Computed values

With PBE, we obtain for W2IrAg (Pmm2) (at 6 GPa) a longest Ir–neighbour distance in the first coordination sphere of 2.844 Å and a dilatation ΔV/V of -2.127 %.
Calculations on CoIrRuTa (Pmmm, #47) (ε_biax = -1% in the (100) plane) with r2SCAN yield a longest Ir–neighbour distance in the first coordination sphere of 2.696 Å and a strain perpendicular to the (100) plane of 1.087 %.
Calculations on In2Ir (Fddd, #70) (ε_biax = +0.8% in the (010) plane) with PBE yield a longest Ir–neighbour distance in the first coordination sphere of 2.887 Å and a strain perpendicular to the (010) plane of -0.735 %.
With PBEsol, we obtain for MnIr3 (Cmcm) (+1% biaxial strain in the (001) plane) a longest Ir–neighbour distance in the first coordination sphere of 2.769 Å and a strain perpendicular to the (001) plane of -0.601 %.
With PBEsol, we obtain for Ir7Ni (C2/m, #12) (ε_biax = +1.2% in the (100) plane) a longest Ir–neighbour distance in the first coordination sphere of 2.738 Å and a strain perpendicular to the (100) plane of -0.666 %.
Calculations on HfIrO8Ru2 (C2/m, #12) (uniaxial [100] strain of -1.2%) with PBE yield a longest Ir–neighbour distance in the first coordination sphere of 2.036 Å and a mean transverse strain ε_trans of 0.472 %.
With PBEsol, we obtain for IrNi7Si8 (Cm) (+1% biaxial strain in the (001) plane) a longest Ir–neighbour distance in the first coordination sphere of 2.748 Å and a strain perpendicular to the (001) plane of -0.988 %.
Calculations on As4HfIr3Rh3 (Amm2, #38) (ε_biax = +2% in the (100) plane, all other strains zero) with PBE (remark: doubtful) yield a longest Ir–neighbour distance in the first coordination sphere of 2.985 Å.
With PBEsol, we obtain for Co3Ir (Cmmm, #65) a longest Ir–neighbour distance in the first coordination sphere of 2.562 Å.
Calculations on Al8Cu3Ir (C222, #21) (ε_biax = +2% in the (001) plane) with r2SCAN yield a longest Ir–neighbour distance in the first coordination sphere of 2.599 Å and a strain perpendicular to the (001) plane of -1.947 %.
With PBEsol, we obtain for Ir2Se3 (Pbcn) (-1.5% biaxial strain in the (001) plane) a longest Ir–neighbour distance in the first coordination sphere of 2.522 Å and a strain perpendicular to the (001) plane of 1.341 %.
Calculations on WRuIr2O8 (Cmmm) (-3% biaxial strain in the (100) plane) with PBE yield a longest Ir–neighbour distance in the first coordination sphere of 2.023 Å and a strain perpendicular to the (100) plane of 1.717 %.